DFT results

α-quartz silica (space group P3_221), B_{Si}–B_{Si} center, charge -1, spin 1/2, about C1 symmetry, nucleus: O with 1 B at 1.44 Å and 1 Si at 1.60 Å, 2.39 Å from the atom with the most spin by HSE06 => p-orbital spin population in the atom's PAW sphere 0.028 electrons